Calculated properties

compound  space group  system  functional  defect formation energy [eV]
In2GaAlP4  Pmm2  neutral Ga interstitial, 32-atom cell, from the pure elements  GGA-PBEsol  2.93